4H-SiC in P63mc, Cl on C's site next to vanadium (V, which isn't a vacancy) on Si's site, in its lowest form at each charge by DD-r2SCAN (remark: the spin is unsure; not checked against measurements) → charge-state transition level (2+/+) referenced to the VBM 2.29 eV, pressure coefficient of ε(+2/+1) − EV 9 meV/GPa, ∂(E_CBM − ε(+2/+1))/∂P -6 meV/GPa